Within PBE, InGa<sub>3</sub>P<sub>3</sub>As in No. 8 is found to have an E<sub>form</sub> of -0.35 eV per atom.
Within MACE-MPA-0 (machine-learned potential), Sn<sub>2</sub>Pb<sub>3</sub>Si<sub>3</sub> in No. 156 is found to have an E<sub>form</sub> of 0.33 eV per atom.
Within PBE, AuSn<sub>8</sub>Sb in No. 21 is found to have an E<sub>form</sub> of 0.05 eV per atom.
Within PET-OMat-S (machine-learned potential), GeSi<sub>3</sub>C<sub>4</sub> in No. 25 (remark: doubtful: it includes the strain energy of another functional's geometry) is found to have an E<sub>form</sub> of 0.55 eV per atom.
Pb<sub>2</sub>GeSe<sub>3</sub> in No. 164 was studied in r2SCAN (remark: doubtful: it includes the strain energy of another functional's geometry), where its E<sub>form</sub> equals -0.47 eV per atom.
Within PBEsol, Ru<sub>3</sub>VO<sub>6</sub> in No. 146 (remark: doubtful) is found to have an E<sub>form</sub> of -1.22 eV per atom.
InGa<sub>3</sub>Te<sub>4</sub> in No. 156 was studied in PBE+D3(BJ), where its E<sub>form</sub> equals -0.28 eV per atom.
Pt<sub>2</sub>Ni<sub>2</sub>GeSi in No. 187 was studied in MACE-MPA-0 (machine-learned potential), where its E<sub>form</sub> equals -0.37 eV per atom.